DFT results

Crystal  Symmetry  Method  Work function Φ [eV]
TiHf2Ge2(111) surface  P4/mbm  DFT (r2SCAN)  4.24